Computed values

Compound; Symmetry; System; Functional; Remark; Result; experiment
ordered MnNi2Si0.5Ge0.5; P4/mmm; -; SevenNet-0 (machine-learned potential); -; "elastic constant C44 51.04 GPa; Poisson's ratio (Voigt–Reuss–Hill average) 0.386; longitudinal sound speed in the polycrystalline material 4.939 km s⁻¹; transverse wave speed cT in a polycrystalline solid 2.127 km s⁻¹; θD from the mean sound velocity 315.2 K"; -
GaAlAgLiS4; I-4; -; DD-r²SCANH; -; calculated Eg^dir 4.321 eV; -
SbI5; P-1; at 6 GPa; r²SCAN+D3(BJ); -; calculated band gap Eg 0.00 eV; -
PtNbSTe3; P3m1; -; PBEsol+DMFT; -; calculated band gap Eg 0.00 eV; -
CaSnZn2O4; Pmm2; -; DFT-r2SCAN; -; electron effective mass 0.57 mₑ; -
Ca2Si3O8; C2/m; -0.5% (001) biaxial strain; B3PW91; -; "calculated Eg^dir 6.995 eV; median energy of optical transitions 14.99 eV"; -
Nb2GaScO8; P-1; -; HSE06+BSE; -; "ground-state direct-exciton binding energy 0.499 eV; lowest optically allowed excitonic transition energy 4.434 eV; refractive index at 589 nm including excitonic effects 2.331"; -
SnPt5Mg; P4/mmm; -; DFT-r2SCAN; -; "unit-cell parameter a 3.923 angstrom; c lattice constant 7.743 angstrom; theoretical density 15.59 g cm⁻³; average distance from each atom to its closest neighbor 2.740 angstrom"; -
WMnPbO6; P312; fixed BaMnWO6 cell; vdW-DF-C09; -; largest local spin magnetic moment μ_spin 2.700 μB; -
AuAgS2; C2/m; -; HSE06+D3(BJ); doubtful; calculated Eg^dir 1.585 eV; -
Ge2MnTe4; R-3m; +0.5% (0001) biaxial strain; PBEsol+DMFT; -; "largest lasting magnetic moment of any d shell in the paramagnetic regime 3.626 μB; largest instantaneous d-electron local moment 3.773 μB"; -
La3Si2C2; I4/mmm; -; DFT-PBEsol; -; ΔHf -0.34 eV atom⁻¹; -
Pb4H6Cl10Si4; P-1; P = 1.5 GPa; r²SCAN+D3(BJ); -; "distance from chlorine to the furthest atom in its first coordination sphere 2.094 angstrom; volumetric strain -13.90 %"; -
Ag2BaSiS3Se; Cmm2; -; mBEEF; doubtful: it includes the strain energy of another functional's geometry; ΔHf -1.00 eV atom⁻¹; -
CuAgSe6; C2/m; -; r²SCAN+rVV10; -; DOS within ~0.2 eV of EF 0.333 states/eV per atom; -
ZnRbK3P2; R3m; -; DFT-r2SCAN; -; cell volume per atom 35.3 Å³/atom; -
Ni2HfY; P4/mmm; -; RPA@r²SCAN; -; ΔHf -0.38 eV atom⁻¹; -
VPO5; P4/nmm; starting from the P4/n structure; DFT-r2SCAN; -; calculated Eg^dir 1.972 eV; -
HfSb; P63/mmc; -; PET-OMat-S (machine-learned potential); -; ΔHf -0.40 eV atom⁻¹; -
MoSe2; P-6m2; -; r²SCAN+D3(BJ); -; "E_onset (α = 10 μm⁻¹) 1.738 eV; power reflection coefficient at 589 nm 40.09 %; 589 nm refractive index 4.366; Im(ñ) at 589 nm 0.599; 193 nm refractive index 1.374; Im(ñ) at 193 nm 2.413"; MoSe2 (2H, P63/mmc): refractive index 4.8 (at 630 nm, Kramers-Kronig reflectivity)
TaFeNi2O6; R3; -; DFT-PBEsol; doubtful; electron effective mass 3.70 mₑ; -
Cu4IrTa; F-43m; -; SevenNet-l3i5 (machine-learned potential); -; cell volume per atom 12.8 Å³/atom; -
Ni2AuIn4; R-3m; -; DFT-PBEsol; -; "elastic constant C33 141.6 GPa; elastic constant C44 45.78 GPa; Poisson's ratio (Voigt–Reuss–Hill average) 0.362; longitudinal sound speed in the polycrystalline material 3.760 km s⁻¹; transverse wave speed cT in a polycrystalline solid 1.751 km s⁻¹; θD from the mean sound velocity 218.7 K"; -
Heusler GaMnCo2; -; -; DFT-PBEsol; -; "DOS within ~0.2 eV of EF 0.564 states/eV per atom; mean Fermi velocity ⟨vF⟩ 1.894 10⁵ m/s; spin polarisation near the Fermi level 74.53 %; polycrystalline shear modulus in the Voigt-Reuss-Hill approximation 94.45 GPa; E_VRH 248.2 GPa; elastic constant C11 279.1 GPa"; -